Computed values

| Crystal | Symmetry | System | Theory | Vacuum work function [eV] |
|---|---|---|---|---|
| YbNi2Si2 | I4/mmm | (100) surface, 5.8 Å film | DFT-HSE06 | 3.9 |
| GeSbTe₃ | P2₁/m, no. 11 | ultrathin sheet, thickness of 2 layers | DFT-HSE06 | 5.1 |
| Ti4FeNi | - | (110) film, about 8 Å thick, with Cu for the outermost Fe | DFT-r2SCAN | 4.2 |
| HfTiV₂O₈ | - | film with its surfaces parallel to the (100) planes, thickness ≈ 10 Å, indices referred to the ordered cell, Se substituted for the outermost O | DFT-r2SCAN | 6.1 |